{"formula": "γ-sodium ferrite", "xc": "r2SCAN+U", "thermal-conductivity-weighted median phonon mean free path Λ50 at 300 K (Boltzmann transport, r2SCAN with Hubbard U) [nm]": 28.7, "four-phonon scattering fraction for heat-carrying modes at 300 K from the Boltzmann transport equation with r2SCAN+U [%]": 12.9}
{"formula": "NiGeO3", "sg": "R-3, No. 148", "xc": "r2SCAN+U", "thermal-conductivity-weighted median phonon mean free path Λ50 at 300 K (Boltzmann transport, r2SCAN with Hubbard U) [nm]": 73.1, "four-phonon scattering fraction for heat-carrying modes at 300 K from the Boltzmann transport equation with r2SCAN+U [%]": 3.0}